DFT results

1. rhombohedral potassium lead sulfate (K2Pb(SO4)2) (space group No. 166), valence-band holes: HSE06+SOC maximum S²σ/τ at 300 K 18 ×10¹⁰ W/(m K² s), maximum S²σ/τ at 600 K 26 ×10¹⁰ W/(m K² s), maximum S²σ/τ at 900 K 28 ×10¹⁰ W/(m K² s)
2. trigonal SrBa3Ge2O8 (space group No. 164), valence-band holes: r2SCAN+SOC (remark: The holes are so heavy that they may hop rather than move in bands, which the calculation assumes) Seebeck coefficient S at T = 900 K and doping concentration 1e+18 cm⁻³ 906 uV/K, Seebeck coefficient S at T = 900 K and doping concentration 1e+19 cm⁻³ 708 uV/K, Seebeck coefficient S at T = 900 K and doping concentration 1e+20 cm⁻³ 510 uV/K, Seebeck coefficient S at T = 900 K and doping concentration 1e+21 cm⁻³ 314 uV/K
3. MgCu2-type lanthanum dialuminide: DFT (r2SCAN) 1D u_rms(La) at 298 K 0.084 Å, 1D u_rms(Al) at 298 K 0.090 Å
4. CaIn2F8 (space group C2/m): DFT (r2SCAN) (remark: has imaginary modes) largest imaginary phonon frequency -83 cm^-1, largest phonon frequency in the Brillouin zone 529 cm^-1, maximum ωLO(Γ) 513 cm^-1
5. GeO2 (space group Ama2): DFT (r2SCAN) constant-volume specific heat (Cv, 298 K) 0.499 kJ/(kg K)
6. tetragonal GaPd5As (space group No. 123): r2SCAN+SOC (remark: The undoped crystal's own electrons and holes change the coefficient by 10 μV/K or more up to 10²⁰ per cm³ at 300 K, up to 10²¹ at 600 K and up to 10²¹ at 900 K, and the second set's often at heavier doping and lower temperature too. Those values hang on the overlap, and on giving electrons and holes the same relaxation time. r2SCAN can close a real gap) ni at 300 K 1.5e+21 cm^-3, ni at 600 K 1.6e+21 cm^-3, ni at 900 K 1.6e+21 cm^-3
7. tetragonal NiSb2O4 (space group No. 135): r2SCAN+U largest phonon frequency in the Brillouin zone 740 cm^-1, phonon band centre 321 cm^-1, θD (from mean phonon frequency) 616 K, largest gap in the vibrational density of states (VDOS) 42 cm^-1, ZPE 59.7 meV per atom, constant-volume specific heat (Cv, 298 K) 0.379 kJ/(kg K)
8. LaMnOTe2 (space group C2/m), at 300 K: DFT (r2SCAN) (remark: metallic, and in good metals electrons carry most of the heat; the lattice part leaves out scattering by electrons, so may be too high) phonon thermal conductivity in the a direction inside one 100 nm grain 1.3 W/mK, κL along b in a single 100 nm grain 2.8 W/mK, lattice thermal conductivity along the c axis within a single 100 nm grain 0.95 W/mK